Computed values

- TlSbO3 (R-3): G0W0@r2SCAN calculated excess of the least direct gap over the band gap by G0W0, before the exciton 0.29 eV
- AgGaTe2 (silver gallium telluride) (I-42d, #122): G0W0@r2SCAN calculated excess of the least direct gap over the band gap by G0W0, before the exciton 0.00 eV
- CaAl12O19 (calcium hexaaluminate) (P63/mmc, #194): G0W0@r2SCAN calculated excess of the least direct gap over the band gap by G0W0, before the exciton 0.00 eV
- K3LaTe2O9 (P63/mmc, #194): G0W0@r2SCAN calculated excess of the least direct gap over the band gap by G0W0, before the exciton 0.00 eV
- Lu2MoO6 (C2/c): G0W0@r2SCAN calculated excess of the least direct gap over the band gap by G0W0, before the exciton 0.02 eV
- Sr4As2O (I4/mmm, #139): G0W0@r2SCAN calculated excess of the least direct gap over the band gap by G0W0, before the exciton 0.06 eV
- YGaN2 (Pmc21, #26): G0W0@r2SCAN calculated excess of the least direct gap over the band gap by G0W0, before the exciton 0.15 eV